Calculations on Y2ScZnO (space group P4/mmm) with r2SCAN yield a calculated band-gap energy of 0.0 eV. Calculations on ZnGe2F6 (space group C2/c) with r2SCAN+rVV10 yield an energy separation ΔE to the next valence band of 0.36 eV. With r2SCAN+rVV10, we obtain for C13H15F3N2OS (space group P21) a DOS effective mass md* of the conduction band of 14 m_e, a NC (300 K) of 1.3e+21 per cm³, an energy separation to the next conduction band of 0.00 eV, an effective hole mass of 15 m_e, a valence-band density-of-states effective mass of 10 m_e and a 300 K effective density of valence-band states NV of 8e+20 per cm³. With r2SCAN, we obtain for Pd6In2Bi (space group P-62m) a Fermi-level DOS projected onto Pd 4d orbitals (per eV per Pd atom) of 0.25, a Fermi-level DOS projected onto In 5s orbitals (per eV per In atom) of 0.11, a Fermi-level DOS projected onto In 5p orbitals (per eV per In atom) of 0.33, a Fermi-level DOS projected onto Bi 6s orbitals (per eV per Bi atom) of 0.070 and a Fermi-level DOS projected onto Bi 6p orbitals (per eV per Bi atom) of 0.47.